First-principles data

Formula & Space group & System & Functional & Remark & Result \\
\hline
Pd3Cu7 & P-1 & Ag substituting for Pd (next to 12 Cu), 1 in 9 & HSE06 & doubtful: it includes the strain energy of another functional's geometry & substitutional energy 0.79 eV \\
Br$_4$ICl$_3$ & Imm2 & - & r²SCAN+D3(BJ) & - & average volume per atom 30.7 Å^3/atom \\
monoclinic LuLi$_2$KSb$_2$ & C2/m & - & r2SCAN & doubtful & CBM effective mass 0.58 mₑ \\
Y$_2$PtPd$_5$ & Pbam & neutral interstitial Kr, 32-atom cell & OFR2 & - & DOS near E$_F$ (about ±0.4 eV) 0.406 states/eV per atom \\
(001)-oriented MgTl$_2$Cl$_4$ surface & C2/m & 15.1 Å film & MS0 & - & valence band maximum below the vacuum level 6.37 eV \\
(001)-oriented Ti$_2$TaNbO$_8$ surface & Immm & 10.1 Å film & HSE06 & doubtful & WF 4.05 eV \\
(010)-oriented CaMg$_5$Se$_6$ surface & C2/m & 11.7 Å film & PET-MAD-S 1.6 (machine-learned potential) & - & surface energy γ 0.91 J/m^2 \\
Ti$_2$MnTe$_6$ & - & neutral Ti-site vacancy in a sheet, 27-atom cell & PBEsol & - & thickness t measured between outermost atomic centres 3.626 Å; average nearest-neighbor outward relaxation at the defect site -0.132 Å; largest atomic shift in the host crystal 0.480 Å \\
Sc$_3$Pt$_2$ & - & (10$\bar{1}$0) slab, about 12 Å thick & PBEsol & - & a 4.534 Å; unit-cell edge length b 5.575 Å; average nearest-neighbor distance 2.670 Å; thickness t measured between outermost atomic centres 10.19 Å \\
MgSc$_2$Pd$_3$ & P4/mmm & - & vdW-DF2 & - & DOS near E$_F$ (about ±0.4 eV) 0.596 states/eV per atom \\
Ga3Al3N5P & Pm & neutral Ga vacancy (site 2 of 3), 24-atom cell & r²SCAN0 & doubtful & calculated maximum gap around the Fermi energy 1.394 eV; calculated occupied-unoccupied gap 1.394 eV \\
Pt$_2$GeSi & Pmc2$_1$ & neutral Ge-site vacancy (site 1 of 2), 32-atom cell & r2SCAN & - & DOS near E$_F$ (about ±0.4 eV) 0.249 states/eV per atom \\
Sr3Ca3As4P2 & P-62m & neutral P vacancy, 36-atom cell, from the pure elements & BLYP & doubtful: it includes the strain energy of another functional's geometry & E$_f$ 2.08 eV \\
Hf$_3$NbAl$_8$ & Cm & - & PBEsol+DMFT & - & largest paramagnetic-state d-shell local moment at long times 0.117 μB; max. d-shell μ$_{inst}$ 1.742 μB \\
CaAgZnSi$_2$ & I$\bar{4}$m2 & Ni replacing Ag, 1 in 5 & LDA & doubtful: it includes the strain energy of another functional's geometry & substitutional energy -0.84 eV \\
MgPd$_2$Al$_2$ & P$\bar{1}$ & - & SOGGA & - & DOS near E$_F$ (about ±0.4 eV) 0.369 states/eV per atom \\